Computed values

r²SCAN run on LaZnAs2, (100) film, about 8 Å thick (on the ordered crystal's own axes), with Mg for the outermost Zn finished: density of states within about 0.2 eV of the Fermi level = 0.482 states/eV per atom
r²SCAN run on (100)-oriented tetragonal MoTa surface (#129), 4.8-Å-thick slab (remark: doubtful) finished: density of states within about 0.2 eV of the Fermi level = 1.110 states/eV per atom
MS-B86bl run on (010)-oriented monoclinic Cu2Mg2Ca surface (#12), 8.1-Å-thick slab finished: density of states within about 0.2 eV of the Fermi level = 0.496 states/eV per atom
r²SCAN run on (001)-oriented tetragonal Ni4ScAs2 surface (#136), 5.6-Å-thick slab finished: density of states within about 0.2 eV of the Fermi level = 0.928 states/eV per atom